DFT results

HSE06 hybrid DFT gives Ga substituting for Si in Fe5B2Si [Fmmm] (1 in 4) (remark: doubtful: it includes the strain energy of another functional's geometry) a substitution energy of 0.73 eV. r2SCAN meta-GGA gives the Mo3GeSi5(010) surface [No. 44] (thickness t = 4.8 Å) an average nearest-neighbour interatomic distance of 2.549 Å, a z_max − z_min of the slab's atomic positions of 3.129 Å and a minimum interatomic distance of 2.518 Å. HISS predicts that a neutral N vacancy (site 3 of 4) in Sn3Ge2SiN8 [R3m] (56-atom cell) has a maximum spin magnetic moment on a single atom of 0.128 μB. GGA-PBEsol gives P substituting for Ge (P_Ge) in chalcopyrite magnesium germanium diarsenide (1 in every 8 substituted) a substitution energy of 1.14 eV. GGA-PBEsol predicts that the Ti2VSi2Ge(010) surface [No. 65] (thickness t = 6.4 Å) has a vacuum work function of 3.81 eV. Experimentally, bulk KBr (rock salt, Fm-3m) has a band gap of 7.4 eV (mostly low-temperature values). GW (G₀W₀@r2SCAN) gives the rock-salt potassium bromide(001) surface (thickness t = 9.8 Å) (remark: doubtful) a calculated smallest valence-to-conduction band gap at the same k-point of 7.561 eV. PET-OMat-S+D3(BJ) (machine-learned potential) predicts that a neutral La-on-Y antisite defect (La_Y) in La2YLuO6 [No. 14] (40-atom supercell, elemental reference states) has an E_f of 1.17 eV. GLLB-SC predicts that a two-dimensional crystal of ScClI2 [No. 12] (1 ML) has a calculated energy band gap of 4.05 eV. GGA-PBEsol predicts that Mg2MoWN4 [No. 12] has a harmonic mean of the directional hole effective masses of 0.396 mₑ and a MgMoN2–MgWN2 mixing energy (P63/mmc endmembers as reference) of -3.223 meV per atom. MACE-MPA-0 (machine-learned potential) predicts that a neutral Li interstitial in W2SSe3 [Imm2] (24-atom cell, from the pure elements) (remark: doubtful: it includes the strain energy of another functional's geometry) has an E_f of -0.85 eV. r2SCAN+D3(BJ) predicts that S substituting for Te in SbTeI [C2/m] (1 in 12) has a lattice parameter a of 13.83 Å, a b of 4.242 Å, a c of 9.371 Å, an average nearest-neighbor distance at the 3-coordinate dopant site of 2.640 Å and a change in average atomic volume of -0.878 %. GGA-PBEsol gives a (110) film of Au8Sb (about 13 Å thick, with Cu for the outermost Au) an electronic density of states near the Fermi level (within about 0.2 eV) of 0.360 states/eV per atom.